LiMg7 (P-6m2) was studied in LAK, where its energy of formation equals 0.0 eV/atom.
Within PET-OMAD-S (machine-learned potential), pyrite-type GeN2 (under biaxial strain of -0.5% in the (001) plane) is found to have an energy relative to the unstrained cell of 0.781 meV/atom and a mean in-plane stress, positive in tension of -2.891 GPa.
n-butane (C4H10) (-3.6% equibiaxial strain in (001), other strain components zero) was studied in SCC-DFTB+LJ (tight binding), where its mean electron mass equals 1.11 m_e.
Within GGA-PBEsol, Au4Zr (I4/m) is found to have an energy of formation of -0.5 eV/atom.
FeV4Se4 (I4/m) was studied in PBEsol+DMFT, where its calculated band gap equals 0.0 eV.
TaZr5Ge4 (P4/m) (under biaxial strain of -1% in the (001) plane) was studied in r²SCAN, where its calculated band gap equals 0.0 eV.
Within GGA-PBEsol, PbAuSeF (P4/nmm) (in the AgPbSeF lattice) is found to have a bulk modulus of 71 GPa.
Mo2WTaC4 (P3m1) (+2% equibiaxial strain in (0001), other strain components zero) was studied in r²SCAN, where its density of states within about 0.2 eV of the Fermi level equals 0.335 states/eV per atom, its energy relative to the unstrained cell equals 21.42 meV/atom and its mean in-plane stress, positive in tension equals 15.35 GPa.
Within HSE, FeTlSe2 (C2/m) (under uniaxial strain of -2% in the [010] direction) (remark: not the ground state; doubtful) is found to have an energy relative to the unstrained cell of 2.546 meV/atom and a uniaxial stress, positive in tension of -1.540 GPa.
Cd2Sn2S3Te (Cm) (on the lattice of Pb2Sn2S3Te) was studied in DFT-LDA, where its calculated smallest direct gap equals 0.651 eV.
GaInSSe (Pmn21) (under biaxial strain of +2% in the (001) plane) was studied in r²SCAN, where its volume equals 25 Å³/atom.
Within TPSS, CrN (P-6m2) is found to have a density of states within about 0.2 eV of the Fermi level of 0.718 states/eV per atom and a mean Fermi velocity of 3.293 10⁵ m/s.
PtMoB2 (Pnma) (in the MoNiB2 lattice) was studied in GGA-PBEsol, where its density of states within about 0.4 eV of the Fermi level equals 0.235 states/eV per atom.
Within r²SCAN, Sr2In6Sn (P-3m1) is found to have a volume of 29 Å³/atom.
Xe (P63/mmc) was studied in HISS+SOC (remark: doubtful: it includes the strain energy of another functional's geometry), where its energy relative to the fcc structure equals 0.24 meV/atom.
Ga2CS (P-4m2) was studied in GGA-PBEsol (remark: without LO-TO splitting), where its top optical phonon equals 642 cm-1.
Sn2PbBaO6 (R32) was studied in GGA-PBEsol, where its hole mass (harmonic mean over directions) equals 1.758 m_e.
Zn3MgSe4 (P-43m) was studied in PET-OMAD-S (machine-learned potential), where its longitudinal speed of sound in a polycrystal equals 4.300 km/s, its transverse speed of sound in a polycrystal equals 2.218 km/s and its elastic Debye temperature equals 258.9 K.
Within M05-2X, MnKFrF5 (Pmmm) is found to have a net moment of 0.0 μB/atom.
Within DFT-LDA, TeSO4 (C2/c) is found to have a hole mass (harmonic mean over directions) of 2.445 m_e.
Gd2Co2B3C (P1) (at 3 GPa) was studied in HSE, where its net moment equals 2.1 μB/atom.
Within GGA-PBEsol, Y2O2Te (I4/mmm) (under biaxial strain of -1% in the (110) plane) is found to have a hole mass (harmonic mean over directions) of 0.405 m_e, an energy relative to the unstrained cell of 2.113 meV/atom and a mean in-plane stress, positive in tension of -1.848 GPa.
Within PET-OMAD-S+D3(BJ) (machine-learned potential), C2N4O4S3 (C2/c) (at 1.5 GPa) (remark: without LO-TO splitting) is found to have a top optical phonon of 1552 cm-1.
ZrV4C4 (I4/m) was studied in r²SCAN, where its energy of formation equals -0.7 eV/atom.
PtSeO4 (Cmcm) (in the NiSeO4 lattice) was studied in evGW@r2SCAN, where its calculated smallest direct gap equals 1.849 eV.
RuNb7 (Im-3m) was studied in r²SCAN, where its volume equals 17 Å³/atom.
AlNiLa2O6 (R-3) (ferromagnetic) was studied in GGA-PBEsol, where its net moment equals 0.1 μB/atom.
BiSnCu (R-3m) was studied in r²SCAN (remark: doubtful), where its density of states within about 0.2 eV of the Fermi level equals 0.361 states/eV per atom.
Within LDA+U, BiAuO2 (P63/mmc) is found to have a volume of 18 Å³/atom.
NbY3O7 (Cmcm) (under biaxial strain of +1.6% in the (001) plane) was studied in HSE, where its longest distance from Nb to its first shell of neighbours equals 1.980 Å and its strain normal to the (001) plane equals -0.938 %.
K2NiF4-type Ca2GeO4 (under biaxial strain of -0.75% in the (100) plane) was studied in DFT-LDA, where its calculated smallest direct gap equals 3.887 eV.
Within r²SCAN, Fe2CoPt3 (Cmmm) (at 20 GPa) is found to have a volume of 13 Å³/atom.